First-principles data

Pt2MnAl (I4/mmm) by r²SCAN => width of the hyperbolic range of photon energy 0.00 eV, chroma C* 4, lightness L* 80, redness a* 1, yellowness b* 4, least plasma energy over polarisations 2.64 eV
CaMg4Au2 (P42/mnm) by r²SCAN => width of the hyperbolic range of photon energy 0.00 eV, chroma C* 2.6, lightness L* 91, redness a* -2, yellowness b* 2, least plasma energy over polarisations 4.55 eV
SmCuAl (P-62m) by r²SCAN => width of the hyperbolic range of photon energy 0.00 eV, chroma C* 2, lightness L* 79, redness a* -1, yellowness b* 2, least plasma energy over polarisations 2.65 eV
Sc2Zr (C2/m) by r²SCAN => width of the hyperbolic range of photon energy 0.00 eV, chroma C* 2, lightness L* 80, redness a* 0.00, yellowness b* -2, least plasma energy over polarisations 2.13 eV
TmFe5B2 (Immm) by r²SCAN => width of the hyperbolic range of photon energy 0.00 eV, chroma C* 1, lightness L* 79.7, redness a* 0.00, yellowness b* 0.0, least plasma energy over polarisations 3.89 eV
Ti2NbSn (P42/mmc) by r²SCAN => width of the hyperbolic range of photon energy 0.00 eV, chroma C* 4, lightness L* 78, redness a* 2, yellowness b* 3, least plasma energy over polarisations 3.22 eV
Zr5Sb3S (P63/mcm) by r²SCAN => width of the hyperbolic range of photon energy 0.00 eV, chroma C* 10, lightness L* 77, redness a* 3, yellowness b* 9, least plasma energy over polarisations 2.41 eV
YCu2Sn2 (P4/nmm) by r²SCAN => width of the hyperbolic range of photon energy 0.00 eV, chroma C* 3, lightness L* 80.1, redness a* -3, yellowness b* 1, least plasma energy over polarisations 4.09 eV
Zr2Se2S (C2/m) by r²SCAN => width of the hyperbolic range of photon energy 0.00 eV, chroma C* 9, lightness L* 55, redness a* 9, yellowness b* 0.0, least plasma energy over polarisations 2.97 eV
Sr6Sb3O (Cmc21) by r2SCAN+rVV10 => width of the hyperbolic range of photon energy 0.12 eV, chroma C* 6, lightness L* 62, redness a* -1, yellowness b* -6, least plasma energy over polarisations 1.02 eV
Mn2Fe3Si (I41/amd) by r²SCAN => width of the hyperbolic range of photon energy 0.00 eV, chroma C* 3, lightness L* 82.5, redness a* 1, yellowness b* 3, least plasma energy over polarisations 1.70 eV
Zr2GeTe (R3m) by r²SCAN => width of the hyperbolic range of photon energy 0.00 eV, chroma C* 2, lightness L* 74, redness a* -1, yellowness b* 2, share of sunlight that a flat surface absorbs 50 %
Sc3P2Te (P63/mmc) by r²SCAN => width of the hyperbolic range of photon energy 0.44 eV, chroma C* 5, lightness L* 65, redness a* -2, yellowness b* -5, least plasma energy over polarisations 0.46 eV
ordered Hf0.25Ti0.75C (Pm-3m) by r²SCAN => width of the hyperbolic range of photon energy 0.00 eV, chroma C* 1, lightness L* 74, redness a* 0.00, yellowness b* 1, least plasma energy over polarisations 3.43 eV
Y12Co6Cu (Im-3) by r²SCAN => width of the hyperbolic range of photon energy 0.00 eV, chroma C* 3, lightness L* 77, redness a* 0.00, yellowness b* -3, least plasma energy over polarisations 1.47 eV
La4Ir (I41/amd) by r²SCAN => width of the hyperbolic range of photon energy 0.00 eV, chroma C* 19, lightness L* 85, redness a* -6, yellowness b* 18, least plasma energy over polarisations 2.62 eV